Calculated properties

Task: estimate the GGA-PBEsol result for polar orthorhombic (Pca21) HfO$_{2}$ with 50% Zr on the cation sites, the dopants filling adjacent cation planes in turn, normal to the a axis (stress-free Hf$_{16}$Zr$_{16}$O$_{64}$ supercell, uniform polarization switching with interchange of the polar and nonpolar layers) (remark: not checked against measurements; another path to the same state is lower).
Answer: ferroelectric switching barrier 97.8 meV per formula unit

Q: What does r²SCAN give for polar o-ZrO$_{2}$ with 3.12% of the cations replaced by Mg and 1.56% of the O sites left vacant as compensation ((111) film, -2% biaxial strain, one Zr$_{31}$MgO$_{63}$ SQS, lowest-barrier unconstrained switching path found, 32 f.u.) (remark: not checked against measurements; its saddle is one of uniform reversal)?
A: The ferroelectric switching barrier is 18.8 meV per formula unit.

Task: estimate the GGA-PBEsol result for wurtzite Al$_{0.67}$Sc$_{0.33}$N in which Be replaces 6.25% of the cations and 2.08% of the N sites are left vacant for charge compensation (σ = 0, Al$_{29}$Sc$_{16}$Be$_{3}$N$_{47}$ SQS (one configuration), homogeneous P reversal, wurtzite → h-BN-like → inverted wurtzite) (remark: not checked against measurements).
Answer: ferroelectric switching barrier 66.9 meV per formula unit, ΔE(reversed − initial), same dopant site occupancy 28.6 meV per formula unit and c-axis spontaneous polarization, half the polarization change on switching 103.3 μC/cm2

Q: What does LDA give for Nb,N-codoped polar orthorhombic ZrO$_{2}$ (Pca2₁) with Nb on 3.12% of cation sites and N on 1.56% of anion sites (unstressed, one Zr$_{31}$NbO$_{63}$N SQS, +P to −P along the lowest unconstrained path located, 32 f.u. switched) (remark: not checked against measurements; its saddle is one of uniform reversal)?
A: The ferroelectric switching barrier is 35.4 meV per formula unit.

Q: What does r²SCAN+rVV10 give for wurtzite-type ZnO with magnesium on 25% of the cation sites, filling adjoining basal planes sequentially (lowest unconstrained ferroelectric switching pathway identified for 48 f.u., Zn$_{36}$Mg$_{12}$O$_{48}$ supercell, zero external stress) (remark: not checked against measurements)?
A: The ferroelectric switching barrier is 61.5 meV per formula unit.

Task: estimate the LDA result for polar o-Hf$_{0.5}$Zr$_{0.5}$O$_{2}$ with 6.25% of the cations replaced by B and 1.56% of the O sites left vacant as compensation (0 GPa, one Hf$_{15}$Zr$_{15}$B$_{2}$O$_{63}$ quasirandom supercell, spatially uniform +P to −P switching, tetragonal pathway) (remark: not checked against measurements; the tetragonal structure is distorted).
Answer: ferroelectric switching barrier 85.8 meV per formula unit, ΔE(reversed − initial), same dopant site occupancy 13.5 meV per formula unit and c-axis spontaneous polarization, half the polarization change on switching 47.9 μC/cm2

Task: estimate the LDA result for polar o-Hf$_{0.5}$Zr$_{0.5}$O$_{2}$ with 6.25% of the cations replaced by Mn and 3.12% of the O sites left vacant as compensation (unstressed, one Hf$_{15}$Zr$_{15}$Mn$_{2}$O$_{62}$ SQS, +P to −P along the lowest unconstrained path located, 32 f.u. switched) (remark: not checked against measurements).
Answer: ferroelectric switching barrier 33.3 meV per formula unit

Q: What does r²SCAN+rVV10 give for polar orthorhombic (Pca21) Hf$_{0.5}$Zr$_{0.5}$O$_{2}$ with Ce on 12.5% of the cation sites (0 GPa, one Hf$_{14}$Zr$_{14}$Ce$_{4}$O$_{64}$ quasirandom supercell, spatially uniform +P to −P switching, tetragonal pathway) (remark: not checked against measurements)?
A: The ferroelectric switching barrier is 40.6 meV per formula unit, the ΔE(reversed − initial), same dopant site occupancy is 3.4 meV per formula unit and the c-axis spontaneous polarization, half the polarization change on switching is 48.5 μC/cm2.

Q: What does LDA give for wurtzite-structure GaN with 4.17% of its cation sites occupied by B (film orientation (0001), biaxial strain -3%, one Ga$_{46}$B$_{2}$N$_{48}$ SQS, switching path: uniform, via layered hexagonal) (remark: not checked against measurements)?
A: The ferroelectric switching barrier is 651.2 meV per formula unit and the ΔE(reversed − initial), same dopant site occupancy is 0.0 meV per formula unit.

Task: estimate the r²SCAN+rVV10 result for Ge-substituted wurtzite Al$_{0.75}$Sc$_{0.25}$N (cation-site fraction 18.8%) with compensating cation vacancies (cation-site fraction 6.25%) (unstressed, one Al$_{24}$Sc$_{12}$Ge$_{9}$N$_{48}$ SQS, +P to −P along the lowest unconstrained path located, 48 f.u. switched) (remark: not checked against measurements).
Answer: ferroelectric switching barrier 52.5 meV per formula unit

Task: estimate the r²SCAN+rVV10 result for cation-codoped polar orthorhombic Hf$_{0.5}$Zr$_{0.5}$O$_{2}$ containing Lu (12.5% of cation sites) and Ta (12.5% of cation sites) (unstressed, one Hf$_{12}$Zr$_{12}$Lu$_{4}$Ta$_{4}$O$_{64}$ SQS, +P to −P along the lowest unconstrained path located, 32 f.u. switched) (remark: not checked against measurements).
Answer: ferroelectric switching barrier 42.4 meV per formula unit

Task: estimate the LDA result for wurtzite-structure Al$_{0.67}$Sc$_{0.33}$N with 16.7% of its cation sites occupied by La (film orientation (0001), biaxial strain -2%, one Al$_{24}$Sc$_{16}$La$_{8}$N$_{48}$ SQS, switching path: uniform, via layered hexagonal) (remark: not checked against measurements).
Answer: ferroelectric switching barrier 303.2 meV per formula unit, ΔE(reversed − initial), same dopant site occupancy 0.6 meV per formula unit and c-axis spontaneous polarization, half the polarization change on switching 107.2 μC/cm2

Task: estimate the GGA-PBEsol result for polar orthorhombic (space group No. 29) ZrO$_{2}$ with Al on 6.25% of cation sites, compensating V_O on 1.56% and uncompensated V_O on 3.12% of O sites (0 GPa, one Zr$_{30}$Al$_{2}$O$_{61}$ quasirandom supercell, spatially uniform +P to −P switching, tetragonal pathway) (remark: not checked against measurements).
Answer: ferroelectric switching barrier 70.1 meV per formula unit, ΔE(reversed − initial), same dopant site occupancy 66.6 meV per formula unit and c-axis spontaneous polarization, half the polarization change on switching 50.5 μC/cm2

Q: What does HSE06 on r²SCAN+rVV10 geometries give for polar o-HfO$_{2}$ with 6.25% of the cations replaced by Gd and 1.56% of the O sites left vacant as compensation (all stresses relaxed to zero, one SQS model Hf$_{30}$Gd$_{2}$O$_{63}$, homogeneous (not domain-wall) switching with polar and spacer layers swapped) (remark: not checked against measurements; may be too low, as this method's own top may lie elsewhere; another path to the same state is lower)?
A: The ferroelectric switching barrier is 51.2 meV per formula unit.

Q: What does r²SCAN give for wurtzite-structure GaN with 16.7% of its cation sites occupied by Lu ((0001) film, -2% biaxial strain, one Ga$_{40}$Lu$_{8}$N$_{48}$ SQS, lowest-barrier unconstrained switching path found, 48 f.u.) (remark: not checked against measurements)?
A: The ferroelectric switching barrier is 99.9 meV per formula unit.

Q: What does HSE06 on r²SCAN+rVV10 geometries give for wurtzite AlN with Mg on 16.7% of the cation sites and Ta on 8.33% of the cation sites ((0001) film at +3% biaxial strain, one quasi-random Al36Mg8Ta4N48 cell, uniform polarization reversal through the layered hexagonal structure) (remark: not checked against measurements)?
A: The ferroelectric switching barrier is 124.4 meV per formula unit.

Task: estimate the GGA-PBEsol result for wurtzite-structure Al$_{0.67}$Sc$_{0.33}$N with 16.7% of its cation sites occupied by Ga (film orientation (0001), biaxial strain +2%, one Al$_{24}$Sc$_{16}$Ga$_{8}$N$_{48}$ SQS, switching path: uniform, via layered hexagonal) (remark: not checked against measurements).
Answer: ferroelectric switching barrier 121.4 meV per formula unit and ΔE(reversed − initial), same dopant site occupancy 2.7 meV per formula unit

Task: estimate the r²SCAN+rVV10 result for polar o-ZrO$_{2}$ with 6.25% of the cations replaced by Sc and 1.56% of the O sites left vacant as compensation ((001) film, +3% biaxial strain, one Zr$_{30}$Sc$_{2}$O$_{63}$ SQS, lowest-barrier unconstrained switching path found, 32 f.u.) (remark: not checked against measurements; the path passes a structure below both polar states; its saddle is one of uniform reversal).
Answer: ferroelectric switching barrier 6.2 meV per formula unit

Q: What does HSE06 on r²SCAN+rVV10 geometries give for wurtzite-structure Al$_{0.75}$Sc$_{0.25}$N with 8.33% of its cation sites occupied by Gd (unstressed, one Al$_{32}$Sc$_{12}$Gd$_{4}$N$_{48}$ SQS, +P to −P along the lowest unconstrained path located, 48 f.u. switched) (remark: not checked against measurements)?
A: The ferroelectric switching barrier is 60.6 meV per formula unit.

Q: What does GGA-PBEsol give for polar orthorhombic (Pca21) HfO2 with Lu on 12.5% of the cation sites and compensating vacancies on 3.12% of the O sites (stress-free, one quasi-random Hf28Lu4O62 cell, lowest unconstrained path found for polarization reversal in 32 formula units) (remark: not checked against measurements)?
A: The ferroelectric switching barrier is 31.3 meV per formula unit.

Task: estimate the GGA-PBEsol result for cation-codoped polar orthorhombic ZrO$_{2}$ containing Y (12.5% of cation sites) and Nb (12.5% of cation sites) (all stresses relaxed to zero, one SQS model Zr$_{24}$Y$_{4}$Nb$_{4}$O$_{64}$, homogeneous (not domain-wall) switching with polar and spacer layers swapped) (remark: not checked against measurements).
Answer: ferroelectric switching barrier 25.4 meV per formula unit, ΔE(reversed − initial), same dopant site occupancy -4.9 meV per formula unit and c-axis spontaneous polarization, half the polarization change on switching 52.8 μC/cm2

Q: What does r²SCAN give for wurtzite-structure Al$_{0.67}$Sc$_{0.33}$N with 8.33% of its cation sites occupied by Y ((0001) film, -3% biaxial strain, one Al$_{28}$Sc$_{16}$Y$_{4}$N$_{48}$ SQS, lowest-barrier unconstrained switching path found, 48 f.u.) (remark: not checked against measurements)?
A: The ferroelectric switching barrier is 65.0 meV per formula unit.

Task: estimate the GGA-PBEsol result for wurtzite-structure ZnO with 4.17% of its cation sites occupied by Sr (σ = 0, Zn$_{46}$Sr$_{2}$O$_{48}$ SQS (one configuration), homogeneous P reversal, wurtzite → h-BN-like → inverted wurtzite) (remark: not checked against measurements).
Answer: ferroelectric switching barrier 126.2 meV per formula unit, ΔE(reversed − initial), same dopant site occupancy 0.0 meV per formula unit and c-axis spontaneous polarization, half the polarization change on switching 83.4 μC/cm2

Q: What does HSE06 on r²SCAN+rVV10 geometries give for polar orthorhombic (Pca21) HfO2 with Ta on 12.5% of the cation sites and N on 6.25% of the anion sites (stress-free, one quasi-random Hf28Ta4O60N4 cell, uniform polarization reversal through the tetragonal structure) (remark: not checked against measurements; the tetragonal structure is distorted)?
A: The ferroelectric switching barrier is 71.7 meV per formula unit.

Q: What does LDA give for wurtzite-phase Zn$_{0.67}$Mg$_{0.33}$O with an uncompensated oxygen vacancy concentration of 6.25% of O sites (unstressed, one Zn$_{32}$Mg$_{16}$O$_{45}$ SQS, +P to −P along the lowest unconstrained path located, 48 f.u. switched) (remark: not checked against measurements)?
A: The ferroelectric switching barrier is 57.8 meV per formula unit.

Q: What does LDA give for polar o-HfO$_{2}$ with 6.25% of the cations replaced by Cd and 3.12% of the O sites left vacant as compensation (0 GPa, one Hf$_{30}$Cd$_{2}$O$_{62}$ quasirandom supercell, spatially uniform +P to −P switching, tetragonal pathway) (remark: not checked against measurements; the tetragonal structure is distorted)?
A: The ferroelectric switching barrier is 57.2 meV per formula unit, the ΔE(reversed − initial), same dopant site occupancy is 29.1 meV per formula unit and the c-axis spontaneous polarization, half the polarization change on switching is 48.6 μC/cm2.

Task: estimate the HSE06 on r²SCAN+rVV10 geometries result for polar orthorhombic (Pca21) ZrO$_{2}$ with Ge on 6.25% of the cation sites ((001) film, +1% biaxial strain, one Zr$_{30}$Ge$_{2}$O$_{64}$ SQS, lowest-barrier unconstrained switching path found, 32 f.u.) (remark: not checked against measurements).
Answer: ferroelectric switching barrier 4.6 meV per formula unit

Task: estimate the r²SCAN+rVV10 result for polar orthorhombic (Pca21) ZrO2 with Si on 6.25% of the cation sites ((001) film at -1% biaxial strain, one quasi-random Zr30Si2O64 cell, uniform polarization reversal with the polar and spacer layers swapping roles) (remark: not checked against measurements).
Answer: ferroelectric switching barrier 13.5 meV per formula unit, ΔE(reversed − initial), same dopant site occupancy 0.0 meV per formula unit and c-axis spontaneous polarization, half the polarization change on switching 43.0 μC/cm2

Task: estimate the r²SCAN+rVV10 result for cation-codoped polar orthorhombic HfO$_{2}$ containing Al (3.12% of cation sites) and Ta (3.12% of cation sites) (0 GPa, one Hf$_{30}$AlTaO$_{64}$ quasirandom supercell, spatially uniform +P to −P switching, tetragonal pathway) (remark: not checked against measurements; the tetragonal structure is distorted).
Answer: ferroelectric switching barrier 67.4 meV per formula unit, ΔE(reversed − initial), same dopant site occupancy -0.4 meV per formula unit and c-axis spontaneous polarization, half the polarization change on switching 52.0 μC/cm2

Q: What does LDA give for polar o-Hf$_{0.5}$Zr$_{0.5}$O$_{2}$ with 6.25% of the cations replaced by Sc and 1.56% of the O sites left vacant as compensation ((001) film, -3% biaxial strain, Hf$_{15}$Zr$_{15}$Sc$_{2}$O$_{63}$ SQS cell, homogeneous polarization switching with polar and spacer layers interchanged) (remark: not checked against measurements)?
A: The ferroelectric switching barrier is 49.9 meV per formula unit, the ΔE(reversed − initial), same dopant site occupancy is 21.9 meV per formula unit and the c-axis spontaneous polarization, half the polarization change on switching is 59.5 μC/cm2.

Task: estimate the r²SCAN+rVV10 result for (Zn, Zr)-codoped w-AlN with Zn on 25% and Zr on 25% of cation sites (unstressed, one Al$_{24}$Zn$_{12}$Zr$_{12}$N$_{48}$ SQS, +P to −P along the lowest unconstrained path located, 48 f.u. switched) (remark: not checked against measurements).
Answer: ferroelectric switching barrier 61.3 meV per formula unit

Task: estimate the GGA-PBEsol result for polar o-HfO$_{2}$ with 3.12% of the cations replaced by Ba and 1.56% of the O sites left vacant as compensation ((111) epitaxial film, biaxial strain of +1%, alloy modelled by one Hf$_{31}$BaO$_{63}$ SQS, spatially uniform switching by oxygen transit through the metal planes, via Pbcm) (remark: not checked against measurements).
Answer: ferroelectric switching barrier 163.2 meV per formula unit, ΔE(reversed − initial), same dopant site occupancy 1.3 meV per formula unit and c-axis spontaneous polarization, half the polarization change on switching 66.4 μC/cm2